Simulation summary

Calculations on trigonal Mn₃B₇O₁₃F boracite with DFT-HSE06 yield a size of the largest magnetic moment inside any manganese atomic sphere of 4.24 μB. With DFT-r2SCAN, we obtain for Ru2GeSb [Pmc21] a formation enthalpy of -0.16 eV/atom. With DFT-r2SCAN, we obtain for LaCrZr₂N₄ [Cmcm] a principal component of the electric field gradient at the lanthanum site of -10.5 ×10²¹ V/m², a ηQ(La) of 0.42, an absolute value of the nuclear quadrupole coupling constant of lanthanum of 52.5 MHz, a frequency of the uppermost La NQR line of 11.1 MHz, a principal component of the electric field gradient at the chromium site of -2.11 ×10²¹ V/m² and a ηQ(Cr) of 0.91. With DFT-r2SCAN, we obtain for TlYP2S6 [P21] a formation enthalpy of -0.94 eV/atom. With DFT-r2SCAN, we obtain for U₂Fe₃Si₅ [Ibam] an average Bader volume of U of 19.2 Å^3, an average Bader volume of Fe of 12.7 Å^3 and an average Bader volume of Si of 14.7 Å^3. With DFT-r2SCAN, we obtain for ZrTaN₃ [Pnma] a calculated SOC-corrected minimum direct gap of 0.19 eV. With DFT-r2SCAN, we obtain for CuAg₄ [C2/m] an imaginary dielectric function ε2 (interband only) at 0.5 eV of 21, an imaginary dielectric function ε2 (interband only) at 0.75 eV of 7.4, an imaginary dielectric function ε2 (interband only) at 1 eV of 2.9, an imaginary dielectric function ε2 (interband only) at 1.25 eV of 1.4, an imaginary dielectric function ε2 (interband only) at 1.5 eV of 0.80 and an imaginary dielectric function ε2 (interband only) at 2 eV of 1.2. With DFT-r2SCAN, we obtain for Y₃Ru₂Zn₄ [C2/m] a C44 of 22.6 GPa, a C55 of 28.2 GPa, a C66 of 47.0 GPa, a C15 of -5.1 GPa, a C25 of -8.9 GPa and a C35 of -19.5 GPa. Calculations on Na₂Y₂NpS₆ [C2/m] with r²SCAN+rVV10 yield a ΔE to next VB (same spin) of 0.00 eV. With r²SCAN with spin–orbit coupling, we obtain for LiCuF4 [P21/c] a valence-band spin splitting Δv of 0.00 meV, a valence-band spin-splitting strength αv of 0.00 eV Å, a CB spin splitting of 0.00 meV and a CB spin-splitting coefficient α of 0.00 eV Å. With DFT-r2SCAN, we obtain for Sc₆WTe₂ [P6̄2m] a calculated Eg of 0.00 eV. With r²SCAN+rVV10, we obtain for C12H14N2O5 [P-1] a number of 2p electrons per carbon atom in filled states of 2.7, a carbon 2p band centre (filled states only, valence band top at zero) of -4.32 eV, a number of 1s electrons per hydrogen atom in filled states of 0.7, a hydrogen 1s band centre (filled states only, valence band top at zero) of -4.87 eV, a number of 2p electrons per oxygen atom in filled states of 4.5 and an oxygen 2p band centre (filled states only, valence band top at zero) of -3.09 eV. With r²SCAN+rVV10, we obtain for C₁₆H₁₆ClNO₃ [P2₁] an E_above_hull of 280 meV atom⁻¹, a cohesive energy (E_coh) of 4.89 eV/atom and a density ρ of 1.45 g/cm^3. Calculations on TiPd₁₄In [P4/mmm] with DFT-r2SCAN yield a mean net atomic charge of Ti from Bader analysis of 1.62 e, a mean net atomic charge of Pd from Bader analysis of -0.18 e and a mean net atomic charge of In from Bader analysis of 0.89 e. With r²SCAN+rVV10, we obtain for EuIBr [Pnma] a magnetization of 0.85 T. With DFT-r2SCAN, we obtain for BaRhAg₂In₄ [R3̄m] a C_abs/V of a small sphere in water (400–700 nm) of 20 μm²/μm³ and a C_abs/V of a small sphere in water (700–1350 nm) of 5.7 μm²/μm³.